At the r2SCAN meta-GGA level, Sc4IrGe8 (Pmm2, No. 25) shows a real permittivity ε′ at 633 nm of 0.45 and an imaginary part of the relative permittivity at 633 nm of 21.